First-principles data

With r²SCAN, we obtain for NaYPO4F (C2/m, monoclinic) a crystal density of 3.90 g cm⁻³, a decomposition energy (negative if stable) of 2 meV atom⁻¹ and an atomisation energy per atom of 5.81 eV per atom. Calculations on Cd3TeS2 (Cc, monoclinic) with r2SCAN+rVV10 yield a crystal density of 5.25 g cm⁻³, a decomposition energy (negative if stable) of 21 meV atom⁻¹ and an atomisation energy per atom of 2.78 eV per atom. With r²SCAN, we obtain for Cd3AsO7B (Pna21, orthorhombic) a crystal density of 5.67 g cm⁻³, a decomposition energy (negative if stable) of -7 meV atom⁻¹ and an atomisation energy per atom of 4.34 eV per atom. With r2SCAN+U, we obtain for MnCu16Bi7O32 (C2, monoclinic) a crystal density of 7.90 g cm⁻³ and a decomposition energy (negative if stable) of 54 meV atom⁻¹.